Simulation summary

formula; space group; system; theory; remark; result
amorphous ternary oxide containing indium and zinc in a mole ratio of 1 to 3; -; "O atom (bonded to 5 Zn; 2.94 Å from the defect) at interstitial H (charge -1; as H on metal; nearest metals Zn at 1.6 Å, In at 1.9 Å, Zn at 2.7 Å, Zn at 3.0 Å and Zn at 3.1 Å)"; LAK on r2SCAN geometries; "such values missed their lab check; a learned potential made the glass; usually not the lowest form at this charge"; ¹⁷O quadrupole coupling C_Q (eQV_zz/h) 2.28 MHz
N_O near the Al2O3/Al0.25Ga0.75N(0001) interface; -; 2.9 Å into the amorphous Al2O3 from interface 2, the N face, (000-1), of Al0.25Ga0.75N against Al2O3, at a site bonded to 3 Al, Fermi level at the VBM of Al0.25Ga0.75N, against N2 molecules and O2 molecules; DFT (r2SCAN); "one site in one model; not checked against measurements"; "E_form(q = 0) 5.62 eV; E_form(q = -1) 6.97 eV"
clean m-HfO2(001); -; "Mo atom (in F4Mo; bonded to 4 F, and to 2 O of the surface) of reacted MoF6 (split into F4Mo (on Hf and O) and 2 × F (on Hf)), adsorbate coverage of 0.95 per nm²"; PBEsol ΔSCF on r2SCAN+rVV10 geometries; "not checked against measurements; the surface is metastable, as it has a lower form; other products may be lower; less sure, as electrons probably drifted into a level that the hole pulls down; less sure for a transition metal in a compound"; ΔBE(Mo 3d5/2) vs. gas-phase MoF6 (reference Mo bonded to 6 F) -3.52 eV
Si; -; gallium–manganese defect pair (Ga_Si–Mn_i), charge +1, spin 5/2, about C3v symmetry, nucleus: Si with 3 Si at 2.35 to 2.40 Å, 1 Ga at 2.49 Å and 1 Mn at 2.71 Å, 2.71 Å from the atom with the most spin, mean of 3 alike; DD-PBE0 on HSE06 geometries; the isotropic part lacks core polarization; "²⁹Si isotropic hyperfine coupling constant -5.21 MHz; axial component b of the ²⁹Si hyperfine tensor (A∥ = a + 2b) -1.91 MHz"
clean Ge(100)-p(2×2) with buckled dimers; -; "N atom (bonded to 2 C and Ti; one of 2 alike) of intact adsorbed Ti(NMe2)4, adsorbate coverage of 0.78 per nm²"; r2SCAN on r2SCAN+rVV10 geometries; -; "Bader charge on N in the ground state -1.20 e; max–min spread in initial-state N 1s chemical shifts among like atoms 0.11 eV"
anatase (TiO2); -; nitrogen on the oxygen site, spin-polarized, total moment 1 μB at charge state +6 and 0 μB at charge state +5, not the lowest-energy structure but a metastable one at charge state +5; HISS; "it has rearranged away from the named sites; one charge is never the lowest (negative U); an unsure charge correction; the host also self-traps holes; such values missed their lab check"; "photon energy of vertical emission on hole capture at charge +5, if radiative 0.42 eV; vertical excitation energy from the VBM to the defect level, initial charge state +6 4.30 eV"
α-Al2O3; -; calcium–germanium defect pair (Ca_Al–Ge_Al), charge +1, spin 1/2, about C1 symmetry, nucleus: Al with 6 O at 1.80 to 2.18 Å, 2.18 Å from the atom with the most spin; r2SCAN on HSE06 geometries; the isotropic part lacks core polarization; "²⁷Al isotropic hyperfine coupling constant -18.1 MHz; axial part b of the aluminum-27 hyperfine interaction (A∥ = A_iso + 2b) 0.33 MHz"
bare Ni(100); -; etch step CH3Cl(g) → CH3 (on 2 Ni) + Cl (on 4 Ni) (CH3Cl breaking its C-Cl bond), 0.96 nm² cell; RPBE//r2SCAN+rVV10; not checked against measurements; "ΔE_ads before reaction (negative if bound) 0.18 eV; energy of reaction, separated reactants to product -1.18 eV"
Si-N bond breaking by H2O (aqueous, Si3N4 cluster model SiF3-N(SiH3)2); -; associative pathway in pure water, 6 extra explicit H2O; ωB97M-V/SMD//B3LYP-D4; "this method missed its lab check; the vibrations don't confirm a saddle"; electronic energy of transition state 1 (silicon–oxygen bond formation) referenced to the infinitely separated reactants -22.8 kJ/mol
Au diffusion along the Σ11 (113)[1-10] symmetric tilt grain boundary in fcc Cu; -; -; DFT (r2SCAN); this method missed its lab check; "Q ∥ [1-10] (incl. any defect formation) 1.33 eV; Q ∥ [33-2] (incl. any defect formation) 1.82 eV; minimum activation energy over directions, referenced to bulk diffusion -0.46 eV; Q_gb,min − Q_bulk + E_seg -0.72 eV"
reconstructed OH-terminated amorphous InGaZnO4 surface with 1.7 HCl/nm² added; -; recoil ejection of GaCl from the surface, GaCl launched as a whole along the outward normal, its Ga having 3 bonds to surface O and lying 1.71 Å below the outermost atom, 1.16 nm² surface cell, T = 0 K; r2SCAN molecular dynamics; "not checked against measurements; may be off, as the trajectory didn't conserve energy well; a learned potential made the glass"; estimated kinetic energy of outward center-of-mass motion of escaped GaCl(OH)2 for a recoil of 9.045 eV 0.01 eV
amorphous ternary oxide containing indium and zinc in a mole ratio of 1 to 1; -; "O atom (bonded to 2 In and 2 Zn; 3.59 Å from the defect) at interstitial H (charge +1; as a hydroxyl; nearest metals Zn at 2.5 Å, In at 2.6 Å, In at 2.6 Å, In at 2.7 Å and In at 3.1 Å)"; LAK on r2SCAN geometries; "such values missed their lab check; a learned potential made the glass; includes a lasting rearrangement of the glass"; ¹⁷O quadrupole coupling C_Q (eQV_zz/h) 2.83 MHz
N2O* → N2* + O* on Ir(111) at a MeCp precoverage of 1.9 nm⁻²; -; surface cell area 1.61 nm²; r2SCAN+rVV10//rev-vdW-DF2; "the same calculation in rev-vdW-DF2 missed its lab check on clean surfaces' barriers; the clean surface's cell may differ in width"; E_TS(covered) − E_TS(clean), both relative to the gas phase -0.30 eV
hafnium zirconium oxide (HfZrO4); Pc, No. 7; magnesium–hydrogen defect pair (Mg_Hf–H_i), total magnetization (μB): 0 for q = +1, 1 for q = 0; DFT (r2SCAN); "one charge is never the lowest (negative U); one vibration describes it poorly; from an extrapolated curve; such barriers missed their lab check, and real ones can be far lower"; "E_b,n (classical, CC diagram, q = +1 before capture) 0.00 eV; electron capture barrier from Marcus theory (initial charge state +1) 0.05 eV"
prereaction complex for gas-phase formation of Ta(NH2)2I3 and HI from Ta(NH2)I4 and NH3 by protonolysis; -; 2S+1 = 1; ωB97M-V//ωB97X-D3(BJ); not checked against measurements; ΔH_298 with respect to the isolated reactants -103.0 kJ/mol
reactant complex (RC) for the ligand-exchange reaction RhF6 + SiH3N(CH3)2 → Rh(N(CH3)2)F5 + SiH3F in the gas phase; -; S = 3/2; ωB97M-V//ωB97X-D3(BJ); not checked against measurements; ΔH_298 with respect to the isolated reactants -270.5 kJ/mol
AlN(0001), with three F for every four top Al atoms; -; "surface Al atom (bonded to 3 N, and to N of the adsorbate; 1.9 Å below the adsorbate-free surface's top heavy atom) beside intact adsorbed aniline, coverage 1.00 per nm²"; PBEsol ΔSCF on r2SCAN+rVV10 geometries; "its lab check passed, but had no case like this; the slab has an unscreened polarization field; the slab's own field lowers the top's lines by roughly 0.55 eV against the substrate's; its calibration, in a metal, may not carry over; a bond of the surface opens"; E_B(Al 2p3/2) (adsorbate-free surface E_vac = 0, calibrated to one experimental line) 79.92 eV
indium gallium arsenide (InGaAs2); -; lattice Ga atom given an initial recoil energy, ZB with CuAu ordering, 4 As nearest neighbours, 144-atom cell, 0 K, PKA direction ~3° off [001], 55° off the nearest-neighbour bond, straight-line miss distance 1.9 Å at the As atom 4.6 Å ahead, single run at 14.3 eV; PBEsol on r2SCAN geometries; not checked against measurements; excess energy of the relaxed damaged cell over the undamaged cell 4.25 eV
Pt; Fm-3m; B step (close-packed, with a triangular microfacet) on the (111) surface, unreconstructed, one layer high; LDA on rescaled PBEsol geometries; the same calculation in r2SCAN+rVV10 missed its lab check; isolated-step energy per unit length (extrapolated from terrace widths of 5.6 to 15.2 Å) 107.5 meV/Å
tin-doped HfO2, antipolar orthorhombic phase (Pbca), dopant concentration 6.25% of cation sites; -; epitaxially strained to the (111) plane of the polar phase at -2% biaxial strain, in its own lowest-energy orientation, single Hf30Sn2O64 SQS; r2SCAN+rVV10; -; "cell volume per cation 32.19 Å³; σ_∥ (mean in-plane stress, tensile positive) -8.1 GPa"
Al(111) (clean surface); -; ordered monolayer of the carboxylic acid C3H6O2 (R-COOH → RCOO* + ½ H2, R = ethyl), areal density 4.15 nm⁻², 2-molecule supercell; rev-vdW-DF2; "this kind of calculation missed its lab check; such changes were mostly too negative; a thicker slab binds a little more weakly"; ΔWF upon coating -1.62 eV
thermal Ni(CO)4–SiHCl3–H2 ALD of NiSi onto a NiSi(010) slab terminated by both Ni and Si (axes b < a < c); -; doses: 10 Pa for 2 s then 100 Pa for 10 s then 100 Pa for 10 s, with 5 s purges; a mean-field microkinetic model on rev-vdW-DF2 (worse than guessing on published processes); "this model missed its lab check; growth from the precursor alone may be false; the model has no sink for the precursor's carbon, so any that stays limits growth; saturation is unsure, as dense layers rebuild the surface; unlimited, CVD-like growth from an endless supply of gas, off the film's composition"; "net areal density of Ni atoms added per cycle at 100 °C 12 atoms/nm²; net areal density of Si atoms added per cycle at 100 °C 0.00 atoms/nm²"
a-InGaZnO (In:Ga:Zn = 1:3:2); -; "O atom (bonded to 1 In and 2 Ga; 2.83 Å from the defect) at interstitial H (charge -1; as H on metal; nearest metals Ga at 1.6 Å, Zn at 1.8 Å, Ga at 3.1 Å, In at 3.2 Å and Ga at 3.3 Å)"; DFT (r2SCAN); "such values missed their lab check; a learned potential made the glass; usually not the lowest form at this charge"; "¹⁷O quadrupole coupling C_Q (eQV_zz/h) 5.12 MHz; asymmetry parameter η of the electric field gradient tensor 0.14"
Ge on Hf's site near the interface of amorphous HfO2 on amorphous SiO2; -; 0.1 Å into the amorphous HfO2 from interface 2, at a site bonded to 7 O; TASK; "one site in one model; a metastable level in HSE06; the same calculation in HSE06 missed its lab check"; defect level (0/-1) above E_V of a-HfO2 3.22 eV